Computed values

cadmium tin phosphide chalcopyrite by r2SCAN+rVV10 → κ_L along the highest-κ direction at 300 K (r2SCAN, BTE) 16.92 W m-1 K-1, gain in phonon thermal conductivity at 300 K on removing isotope scattering (r2SCAN with a dispersion correction) 4.5 %
CuMg2GaSe4 in I-4, temperature: 300 by r2SCAN → κ_L along the highest-κ direction at 300 K (r2SCAN, BTE) 6.60 W m-1 K-1, average lattice thermal conductivity κ_L at 300 K without isotope scattering (Boltzmann transport equation, r2SCAN) 6.62 W m-1 K-1, four-phonon scattering rate of heat-carrying phonons normalized to their total rate at 300 K (Boltzmann equation, r2SCAN functional) 15.4 %, phonon MFP at 50% of cumulative κ_L at 300 K from the Boltzmann transport equation with r2SCAN 122.8 nm, phononic thermal conductivity κ_ph parallel to the crystallographic a axis at 300 K from the BTE at the r2SCAN level 6.60 W m-1 K-1, b-axis lattice thermal conductivity at 300 K from the Boltzmann transport equation with r2SCAN 6.60 W m-1 K-1
chalcopyrite lithium indium diselenide in I-42d by r2SCAN+rVV10 → κ_L along the highest-κ direction at 300 K (r2SCAN, BTE) 7.89 W m-1 K-1
monazite-type strontium selenate by r2SCAN → κ_L along the highest-κ direction at 300 K (r2SCAN, BTE) 1.73 W m-1 K-1